[HISS] N on O's site in amorphous In-Zn oxide (In:Zn = 1:5), at an O site originally bonded to Zn at 1.94 Å, Zn at 1.94 Å, Zn at 2.03 Å, Zn at 2.14 Å (remark: a learned potential made the glass; not checked against measurements, and a related check on crystals missed; one site in one model): reaction energy for filling the oxygen vacancy with ½N2 (charge state 0 → -1, Fermi level at the CBM, negative if favorable) = 0.79 eV, reaction energy for filling the oxygen vacancy with ½N2 (charge state +2 → -1, Fermi level at the CBM, negative if favorable) = 1.18 eV
[DFT-r2SCAN] fluorine substituting for oxygen in amorphous indium gallium zinc oxide (In:Ga:Zn = 1:1:2), at an O site originally bonded to Zn at 1.93 Å, Zn at 2.01 Å, In at 2.08 Å, Zn at 2.11 Å (remark: a learned potential made the glass; not checked against measurements; one site in one model): reaction energy for filling the oxygen vacancy with ½F2 (charge state 0 → +1, Fermi level at the CBM, negative if favorable) = -4.07 eV, reaction energy for filling the oxygen vacancy with ½F2 (charge state +2 → +1, Fermi level at the CBM, negative if favorable) = -4.27 eV
[DD-PBE0] F on O's site in amorphous InGaZnO4 (cooled at 3 K/ps), at an O site originally bonded to In at 2.06 Å, In at 2.09 Å, In at 2.10 Å (remark: a learned potential made the glass; not checked against measurements; one site in one model): reaction energy for filling the oxygen vacancy with ½F2 (charge state 0 → +1, Fermi level at the CBM, negative if favorable) = -3.93 eV, reaction energy for filling the oxygen vacancy with ½F2 (charge state +2 → +1, Fermi level at the CBM, negative if favorable) = -5.55 eV
[DFT-r2SCAN] substitutional fluorine impurity (F_O) in an amorphous oxide of In and Zn in the atomic ratio 1:1, at an O site originally bonded to Zn at 1.92 Å, Zn at 1.96 Å, Zn at 2.04 Å, In at 2.21 Å (remark: a learned potential made the glass; not checked against measurements; one site in one model; includes a lasting rearrangement of the glass): reaction energy for filling the oxygen vacancy with ½F2 (charge state 0 → +1, Fermi level at the CBM, negative if favorable) = -5.18 eV, reaction energy for filling the oxygen vacancy with ½F2 (charge state +2 → +1, Fermi level at the CBM, negative if favorable) = -4.07 eV
[DFT-HSE06] substitutional chlorine impurity (Cl_O) in an amorphous oxide of Ga and Zn in the atomic ratio 1:2, at an O site originally bonded to Ga at 1.92 Å, Zn at 1.96 Å, Zn at 1.99 Å, Zn at 2.09 Å (remark: a learned potential made the glass; not checked against measurements; one site in one model; includes a lasting rearrangement of the glass): reaction energy for filling the oxygen vacancy with ½Cl2 (charge state 0 → +1, Fermi level at the CBM, negative if favorable) = -1.49 eV, reaction energy for filling the oxygen vacancy with ½Cl2 (charge state +2 → +1, Fermi level at the CBM, negative if favorable) = -2.21 eV
[DD-PBE0] N on O's site in amorphous In-Ga-Zn oxide (In:Ga:Zn = 5:1:3), at an O site originally bonded to Zn at 1.99 Å, In at 2.05 Å, In at 2.09 Å (remark: a learned potential made the glass; not checked against measurements, and a related check on crystals missed; one site in one model): reaction energy for filling the oxygen vacancy with ½N2 (charge state 0 → -1, Fermi level at the CBM, negative if favorable) = 1.56 eV, reaction energy for filling the oxygen vacancy with ½N2 (charge state +2 → -1, Fermi level at the CBM, negative if favorable) = 0.88 eV
[HISS] nitrogen substituting for oxygen in amorphous indium gallium zinc oxide (In:Ga:Zn = 1:4:1), at an O site originally bonded to Ga at 1.81 Å, Ga at 1.93 Å, Ga at 1.94 Å (remark: a learned potential made the glass; not checked against measurements, and a related check on crystals missed; one site in one model; includes a lasting rearrangement of the glass): reaction energy for filling the oxygen vacancy with ½N2 (charge state 0 → -1, Fermi level at the CBM, negative if favorable) = -1.96 eV, reaction energy for filling the oxygen vacancy with ½N2 (charge state +2 → -1, Fermi level at the CBM, negative if favorable) = -3.62 eV
[HSE06 (relaxed in HSE06)] substitutional chlorine impurity (Cl_O) in an amorphous oxide of Ga and Zn in the atomic ratio 2:1, at an O site originally bonded to Ga at 1.86 Å, Ga at 1.92 Å, Ga at 2.02 Å (remark: a learned potential made the glass; not checked against measurements; one site in one model): reaction energy for filling the oxygen vacancy with ½Cl2 (charge state 0 → +1, Fermi level at the CBM, negative if favorable) = -1.63 eV, reaction energy for filling the oxygen vacancy with ½Cl2 (charge state +2 → +1, Fermi level at the CBM, negative if favorable) = -2.08 eV
[DFT-r2SCAN] nitrogen substituting for oxygen in amorphous indium gallium zinc oxide (In:Ga:Zn = 1:1:4), at an O site originally bonded to Ga at 1.84 Å, Ga at 1.88 Å, Zn at 2.02 Å, Zn at 2.25 Å (remark: a learned potential made the glass; not checked against measurements, and a related check on crystals missed; one site in one model; includes a lasting rearrangement of the glass): reaction energy for filling the oxygen vacancy with ½N2 (charge state 0 → -1, Fermi level at the CBM, negative if favorable) = 0.27 eV, reaction energy for filling the oxygen vacancy with ½N2 (charge state +2 → -1, Fermi level at the CBM, negative if favorable) = 0.42 eV
[HISS] substitutional nitrogen impurity (N_O) in an amorphous oxide of In and Ga in the atomic ratio 1:1, at an O site originally bonded to Ga at 1.98 Å, Ga at 2.04 Å, In at 2.16 Å, In at 2.54 Å (remark: a learned potential made the glass; not checked against measurements, and a related check on crystals missed; one site in one model): reaction energy for filling the oxygen vacancy with ½N2 (charge state 0 → -1, Fermi level at the CBM, negative if favorable) = -1.45 eV, reaction energy for filling the oxygen vacancy with ½N2 (charge state +2 → -1, Fermi level at the CBM, negative if favorable) = -2.03 eV
[HISS] fluorine substituting for oxygen in amorphous indium gallium zinc oxide (In:Ga:Zn = 3:1:1), mean over sites (remark: a learned potential made the glass; not checked against measurements; the sites that gave a value needn't be typical): reaction energy for filling the oxygen vacancy with ½F2 (charge state 0 → +1, Fermi level at the CBM, negative if favorable) = -4.80 eV, reaction energy for filling the oxygen vacancy with ½F2 (charge state +2 → +1, Fermi level at the CBM, negative if favorable) = -4.84 eV
[HSE06 (relaxed in HSE06)] F on O's site in amorphous In-Zn oxide (In:Zn = 2:1), at an O site originally bonded to In at 2.13 Å, In at 2.17 Å, In at 2.18 Å, In at 2.24 Å (remark: a learned potential made the glass; not checked against measurements; one site in one model; the glass itself moved as HSE06 relaxed it): reaction energy for filling the oxygen vacancy with ½F2 (charge state +2 → +1, Fermi level at the CBM, negative if favorable) = -3.30 eV
[HSE06 (relaxed in HSE06)] fluorine substituting for oxygen in amorphous indium gallium zinc oxide (In:Ga:Zn = 5:1:6), at an O site originally bonded to Zn at 1.99 Å, In at 2.05 Å, Zn at 2.12 Å, In at 2.31 Å (remark: a learned potential made the glass; not checked against measurements; one site in one model): reaction energy for filling the oxygen vacancy with ½F2 (charge state 0 → +1, Fermi level at the CBM, negative if favorable) = -4.36 eV, reaction energy for filling the oxygen vacancy with ½F2 (charge state +2 → +1, Fermi level at the CBM, negative if favorable) = -4.90 eV
[HSE06 (relaxed in HSE06)] substitutional fluorine impurity (F_O) in an amorphous oxide of In and Ga in the atomic ratio 1:5, at an O site originally bonded to Ga at 1.85 Å, Ga at 1.90 Å, Ga at 1.91 Å (remark: a learned potential made the glass; not checked against measurements; one site in one model): reaction energy for filling the oxygen vacancy with ½F2 (charge state 0 → +1, Fermi level at the CBM, negative if favorable) = -3.62 eV, reaction energy for filling the oxygen vacancy with ½F2 (charge state +2 → +1, Fermi level at the CBM, negative if favorable) = -4.27 eV
[DD-PBE0] chlorine substituting for oxygen in amorphous indium gallium zinc oxide (In:Ga:Zn = 1:3:2), mean over sites (remark: a learned potential made the glass; not checked against measurements): reaction energy for filling the oxygen vacancy with ½Cl2 (charge state 0 → +1, Fermi level at the CBM, negative if favorable) = -0.57 eV, reaction energy for filling the oxygen vacancy with ½Cl2 (charge state +2 → +1, Fermi level at the CBM, negative if favorable) = -2.20 eV
[DD-PBE0] N on O's site in amorphous In-Ga-Zn oxide (In:Ga:Zn = 2:1:1), at an O site originally bonded to Ga at 1.87 Å, In at 2.10 Å, In at 2.25 Å (remark: a learned potential made the glass; not checked against measurements, and a related check on crystals missed; one site in one model): reaction energy for filling the oxygen vacancy with ½N2 (charge state 0 → -1, Fermi level at the CBM, negative if favorable) = -0.03 eV, reaction energy for filling the oxygen vacancy with ½N2 (charge state +2 → -1, Fermi level at the CBM, negative if favorable) = -0.48 eV
[DFT-r2SCAN] F on O's site in amorphous In-Ga oxide (In:Ga = 3:1), at an O site originally bonded to Ga at 1.84 Å, Ga at 1.98 Å, In at 2.24 Å, In at 2.43 Å (remark: a learned potential made the glass; not checked against measurements; one site in one model): reaction energy for filling the oxygen vacancy with ½F2 (charge state 0 → +1, Fermi level at the CBM, negative if favorable) = -4.90 eV, reaction energy for filling the oxygen vacancy with ½F2 (charge state +2 → +1, Fermi level at the CBM, negative if favorable) = -3.66 eV
[DFT-r2SCAN] Cl on O's site in amorphous Ga-Zn oxide (Ga:Zn = 1:5), at an O site originally bonded to Ga at 1.80 Å, Ga at 1.82 Å, Zn at 1.96 Å (remark: a learned potential made the glass; not checked against measurements; one site in one model): reaction energy for filling the oxygen vacancy with ½Cl2 (charge state 0 → +1, Fermi level at the CBM, negative if favorable) = -1.17 eV, reaction energy for filling the oxygen vacancy with ½Cl2 (charge state +2 → +1, Fermi level at the CBM, negative if favorable) = -2.15 eV
[DFT-HSE06] substitutional fluorine impurity (F_O) in an amorphous oxide of Ga and Zn in the atomic ratio 5:1, at an O site originally bonded to Ga at 1.83 Å, Ga at 1.86 Å, Ga at 1.93 Å (remark: a learned potential made the glass; not checked against measurements; one site in one model): reaction energy for filling the oxygen vacancy with ½F2 (charge state 0 → +1, Fermi level at the CBM, negative if favorable) = -3.39 eV, reaction energy for filling the oxygen vacancy with ½F2 (charge state +2 → +1, Fermi level at the CBM, negative if favorable) = -5.60 eV
[DD-PBE0] substitutional chlorine impurity (Cl_O) in an amorphous oxide of Ga and Zn in the atomic ratio 1:1, at an O site originally bonded to Ga at 1.84 Å, Ga at 1.89 Å, Zn at 1.91 Å (remark: a learned potential made the glass; not checked against measurements; one site in one model): reaction energy for filling the oxygen vacancy with ½Cl2 (charge state 0 → +1, Fermi level at the CBM, negative if favorable) = -0.78 eV, reaction energy for filling the oxygen vacancy with ½Cl2 (charge state +2 → +1, Fermi level at the CBM, negative if favorable) = -3.21 eV
[DFT-HSE06] fluorine substituting for oxygen in amorphous indium gallium zinc oxide (In:Ga:Zn = 2:1:3), at an O site originally bonded to Zn at 1.89 Å, In at 2.05 Å, In at 2.12 Å (remark: a learned potential made the glass; not checked against measurements; one site in one model): reaction energy for filling the oxygen vacancy with ½F2 (charge state 0 → +1, Fermi level at the CBM, negative if favorable) = -4.85 eV, reaction energy for filling the oxygen vacancy with ½F2 (charge state +2 → +1, Fermi level at the CBM, negative if favorable) = -4.51 eV
[DFT-HSE06] substitutional nitrogen impurity (N_O) in an amorphous oxide of In and Zn in the atomic ratio 5:1, at an O site originally bonded to In at 2.04 Å, In at 2.11 Å, In at 2.15 Å (remark: a learned potential made the glass; not checked against measurements, and a related check on crystals missed; one site in one model): reaction energy for filling the oxygen vacancy with ½N2 (charge state 0 → -1, Fermi level at the CBM, negative if favorable) = 1.24 eV, reaction energy for filling the oxygen vacancy with ½N2 (charge state +2 → -1, Fermi level at the CBM, negative if favorable) = 1.80 eV
[HISS] fluorine substituting for oxygen in amorphous indium gallium zinc oxide (In:Ga:Zn = 4:1:1), at an O site originally bonded to In at 2.08 Å, In at 2.12 Å, In at 2.13 Å (remark: a learned potential made the glass; not checked against measurements; one site in one model): reaction energy for filling the oxygen vacancy with ½F2 (charge state 0 → +1, Fermi level at the CBM, negative if favorable) = -4.77 eV, reaction energy for filling the oxygen vacancy with ½F2 (charge state +2 → +1, Fermi level at the CBM, negative if favorable) = -5.20 eV
[DFT-r2SCAN] substitutional nitrogen impurity (N_O) in an amorphous oxide of In and Zn in the atomic ratio 1:2, at an O site originally bonded to Zn at 1.96 Å, Zn at 2.03 Å, In at 2.06 Å, In at 2.46 Å (remark: a learned potential made the glass; not checked against measurements, and a related check on crystals missed; one site in one model): reaction energy for filling the oxygen vacancy with ½N2 (charge state 0 → -1, Fermi level at the CBM, negative if favorable) = 1.46 eV, reaction energy for filling the oxygen vacancy with ½N2 (charge state +2 → -1, Fermi level at the CBM, negative if favorable) = -0.14 eV